CaV2O6 (C2/m), single Ca ↔ V site swap, charge: 0 by r2SCAN -> close anti-site pair energy 4.03 eV
TiW3 (Fm-3m), single Ti ↔ W site swap, charge: 0 by r2SCAN -> close anti-site pair energy -0.18 eV